r²SCAN run on ordered Zr0.75Ti0.25O2 in P-43m, no. 215, Hf dopant on a Ti site, 1 of 4 replaced finished: lattice constant a = 5.089 Å, doped-site bond distance d_avg, averaged over the 4 nearest neighbours = 1.992 Å, change in cell volume per atom = 0.699 %
r²SCAN run on Al5PAsSb3 in R3m, no. 160 finished: directional harmonic mean hole mass ⟨1/m_h*⟩⁻¹ = 0.250 m₀
MACE-MPA-0 (machine-learned potential) run on Na2AgPbCl6 in R3, no. 146, Ca dopant on a Na site (site 1 of 2), 1 of 8 replaced finished: energy of substitution = -3.79 eV
LDA run on monoclinic LaVO4 (remark: doubtful: it includes the strain energy of another functional's geometry) finished: formation enthalpy = -3.27 eV atom⁻¹
TM run on AgSbS2 in P-1, no. 2, Cd dopant on an Ag site (2-fold site), 1 of 8 replaced finished: theoretical width of the largest electronic gap close to E_F = 1.209 eV, theoretical energy separation between the highest filled and lowest empty states = 0.000 eV; vs lab value: undoped AgSbS2 (phase not stated): band gap 1.73 eV
PET-OMat-S (machine-learned potential) run on InGaPSb in P3m1, (11-20) surface, 4.2 Å film finished: surface energy σ = 0.20 J m⁻²
HSE run on Hf3Co4Si4 in Immm, neutral Si-on-Co antisite, 33-atom cell, from the pure elements (remark: doubtful: it includes the strain energy of another functional's geometry) finished: formation energy E_f = -0.12 eV
GGA-PBEsol run on Rh4Co5 in I4/mmm, no. 139 finished: net magnetic moment μ = 1.01 μ_B/atom
r²SCAN run on In2Ga2P3As in Fmm2, no. 42, Sn dopant on a Ga site, 1 of 8 replaced finished: lattice constant a = 8.138 Å, b = 8.189 Å, lattice parameter c = 11.56 Å, doped-site bond distance d_avg, averaged over the 4 nearest neighbours = 2.602 Å, change in cell volume per atom = 2.408 %
HISS run on OsBiSe in P2_1/c, no. 14, (010) surface, d_slab = 12.8 Å finished: surface energy σ = 1.11 J m⁻²
HSE run on Sc2ZrAl5 in I4/mmm, (100) surface, 6.1 Å film finished: workfunction = 3.89 eV
HISS run on ordered AlP0.6As0.4 in C2, no. 5, (100) surface, d_slab = 13.2 Å finished: valence band maximum below the vacuum level = 5.66 eV
SCAN+rVV10 run on Cu2ReCo3Si3 in Amm2, no. 38 (remark: doubtful: it includes the strain energy of another functional's geometry) finished: mixing enthalpy with respect to P-62m ReCoSi and P-62m CuCoSi = 27.63 meV per atom
HSE run on MgCd2O3 in Cmc2_1, no. 36, Ag dopant on a Cd site, 1 of 12 replaced finished: theoretical width of the largest electronic gap close to E_F = 1.638 eV, theoretical energy separation between the highest filled and lowest empty states = 1.638 eV, net spin magnetization integrated over the cell = 1 μB, largest on-site spin moment = 0.426 μB
r2SCAN+SOC run on Mg2NbRh4In in P4/mmm, no. 123, neutral Rh vacancy, cell size N_atoms = 32 finished: D(E) averaged from about 0.4 eV below to about 0.4 eV above E_F = 0.364 states/eV per atom
BEEF-vdW run on Ir3Rh in I4/mmm, no. 139, (100) surface, d_slab = 7.6 Å finished: workfunction = 5.66 eV